Calculated properties

Task: estimate the PBE result for a (101)-oriented surface of BaMn2Sb2 [I4/mmm, No. 139] (8.4 Å film) (remark: not the ground state).
Answer: density of states within about 0.2 eV of the Fermi level 0.638 states/eV per atom, spin polarisation near the Fermi level 2.28 % and largest spin moment on one atom 2.550 μB

Q: What does r²SCAN give for a (010) thin film of zirconia (ZrO2) (about 8 Å thick)?
A: The ionization potential is 3.83 eV.

Q: What does PBEsol+D3(BJ) give for a (11-20)-oriented surface of AuAg [P-6m2, No. 187] (4.4 Å film)?
A: The work function is 4.95 eV.

Measurements on Ga0.2Al0.8Sb (alloy, F-43m) find a band gap of 1.49 eV (300 K, cast ingot, p-type 8.6e17 to 2.8e18 cm-3, optical).
Task: estimate the BLYP+D3 result for a (11-20)-oriented surface of ordered Ga0.2Al0.8Sb [R3m, No. 160] (6.5 Å film).
Answer: calculated band gap 0.27 eV